Compound  Space group  Case  Method  E_g (HSE06, α = 10%) [eV]
zinc aluminum chromium telluride (Zn2Al4Cr3Te12)  C2/m  share: 10  HSE06 with 10% exact exchange  0.00